DFT results

r2SCAN predicts that an O atom (bonded to 1 In, 1 Ga and 1 Zn at 1.82 to 2.17 Å) in InGaZnO4 in the amorphous phase (defect-free, melt-quenched sample 3) (remark: such values missed their lab check; a learned potential made the glass) has a ¹⁷O QCC (C_Q) of 4.54 MHz and a η_Q of 0.68. r2SCAN gives an O atom (bonded to 1 In and 3 Zn; 3.07 Å from the defect) at an O vacancy (charge 0; the missing O was bonded to 1 In, 1 Ga and 1 Zn; nearest metals Ga at 1.7 Å, In at 1.8 Å, Zn at 2.5 Å, Zn at 3.3 Å and Zn at 3.5 Å) in amorphous 1:3:6 indium-gallium-zinc oxide (remark: such values missed their lab check; a learned potential made the glass) a ¹⁷O QCC (C_Q) of -2.40 MHz and a η_Q of 0.55. r2SCAN gives an O atom (bonded to 2 In and 2 Zn; 2.86 Å from the defect) at an O vacancy holding one H (charge -1; as H on metal; the missing O was bonded to 1 In, 1 Ga and 1 Zn; nearest metals Zn at 1.8 Å, In at 2.3 Å, Ga at 2.8 Å, Zn at 3.2 Å and Ga at 3.5 Å) in amorphous 1:3:2 indium-gallium-zinc oxide (remark: such values missed their lab check; a learned potential made the glass; metals trap two of the electrons, and in HSE06 such forms are almost never as stable as charge +1; includes a lasting rearrangement of the glass) a ¹⁷O QCC (C_Q) of 3.32 MHz and a η_Q of 0.55. HSE06 on r²SCAN geometries predicts that an O atom (bonded to 2 In and 1 Ga; 3.45 Å from the defect) at an O vacancy (charge 0; the missing O was bonded to 2 In and 1 Ga; nearest metals Ga at 1.6 Å, In at 2.0 Å, In at 2.2 Å, Ga at 3.0 Å and In at 3.5 Å) in amorphous In-Ga oxide (In:Ga = 3:1) (remark: such values missed their lab check; a learned potential made the glass) has a ¹⁷O QCC (C_Q) of 6.36 MHz. r2SCAN predicts that an O atom (bonded to 1 In and 2 Ga; to 1 In, 2 Ga and 1 Zn without the defect; 2.22 Å from the defect) at an O vacancy holding two H (charge 0; as two H on metals; the missing O was bonded to 1 In, 1 Ga and 1 Zn; nearest metals Zn at 1.5 Å, Ga at 2.0 Å, In at 2.2 Å, Ga at 2.8 Å and Zn at 3.7 Å) in amorphous In-Ga-Zn oxide (In:Ga:Zn = 2:1:1) (remark: such values missed their lab check; a learned potential made the glass) has a ¹⁷O QCC (C_Q) of 4.93 MHz and a η_Q of 0.62. LAK on r²SCAN geometries gives an O atom (bonded to 2 In and 1 Zn; 3.20 Å from the defect) at an O vacancy (charge 0; the missing O was bonded to 4 In; nearest metals In at 1.7 Å, In at 2.1 Å, In at 2.2 Å, In at 2.4 Å and Ga at 3.4 Å) in amorphous 3:1:2 indium-gallium-zinc oxide (remark: such values missed their lab check; a learned potential made the glass; includes a lasting rearrangement of the glass) a ¹⁷O QCC (C_Q) of 5.35 MHz. HSE06 on r²SCAN geometries gives an O atom (bonded to 4 In at 2.15 to 2.32 Å) in amorphous In-Zn oxide (In:Zn = 1:1) (defect-free, quenched sample 1) (remark: such values missed their lab check; a learned potential made the glass) a ¹⁷O QCC (C_Q) of -3.15 MHz. LAK on r²SCAN geometries predicts that an O atom (bonded to 3 In and 1 Zn at 1.95 to 2.38 Å) in amorphous In-Ga-Zn oxide (In:Ga:Zn = 10:1:1) (defect-free, quenched sample 4) (remark: such values missed their lab check; a learned potential made the glass) has a ¹⁷O QCC (C_Q) of 2.33 MHz. r2SCAN gives an O atom (bonded to 3 In; 1.74 Å from the defect) at interstitial H (charge +1; as a hydroxyl; nearest metals In at 2.6 Å, In at 2.7 Å, In at 2.7 Å, In at 2.8 Å and In at 3.0 Å) in amorphous In-Zn oxide (In:Zn = 5:1) (remark: such values missed their lab check; a learned potential made the glass; the sign means little, as η is near 1) a ¹⁷O QCC (C_Q) of 3.81 MHz and a η_Q of 0.98. LAK on r²SCAN geometries predicts that an O atom (bonded to 2 In and 2 Zn; 2.51 Å from the defect) at interstitial H (charge -1; as H on metal; nearest metals Zn at 1.6 Å, In at 2.0 Å, Zn at 2.8 Å, Zn at 3.5 Å and Zn at 3.6 Å) in amorphous 2:1:2 indium-gallium-zinc oxide (remark: such values missed their lab check; a learned potential made the glass; usually not the lowest form at this charge; the sign means little, as η is near 1) has a ¹⁷O QCC (C_Q) of 1.82 MHz. HSE06 on r²SCAN geometries predicts that an O atom (bonded to 2 In and 3 Zn; 2.82 Å from the defect) at interstitial H (charge -1; as H on metal; nearest metals Zn at 1.8 Å, Zn at 1.9 Å, In at 2.1 Å, Zn at 2.9 Å and Zn at 3.0 Å) in amorphous In-Zn oxide (In:Zn = 1:3) (remark: such values missed their lab check; a learned potential made the glass; usually not the lowest form at this charge; the sign means little, as η is near 1) has a ¹⁷O QCC (C_Q) of 2.10 MHz. r2SCAN predicts that an O atom (bonded to 2 In and 1 Ga at 1.90 to 2.10 Å) in amorphous 3:1:1 indium-gallium-zinc oxide (defect-free, melt-quenched sample 4) (remark: such values missed their lab check; a learned potential made the glass) has a ¹⁷O QCC (C_Q) of 4.38 MHz and a η_Q of 0.46.